DFT results

Calculations on the (33-1) surface of NaCd11(CN2)12 in C2/m with DFT-r2SCAN yield a γ_surf of 0.38 J m-2.